{"formula": "Ta2O2(Se2O5)(SeO3)2", "sg": "Pc", "case": "temperature: 300", "xc": "PET-MAD, anharmonic (SCPH), static frequency at 300 K, on a structure that the potential relaxed and DFT didn't", "static frequency of the lowest optical mode at Γ at 300 K by SCPH in a learned potential [cm⁻¹]": 30}
{"formula": "Ag3PSe4", "sg": "Pmn21", "case": "temperature: 300", "xc": "PET-MAD, anharmonic (SCPH), static frequency at 300 K, on a structure that the potential relaxed and DFT didn't", "static frequency of the lowest optical mode at Γ at 300 K by SCPH in a learned potential [cm⁻¹]": 19}